gas-phase dissociation Ir(C5Me5)(CO)2 → Ir(CO)2 + C5Me5 by r2SCAN-D4//ωB97X-D3(BJ) (remark: not checked against measurements) -> bond cleavage energy at 0 K 4.08 eV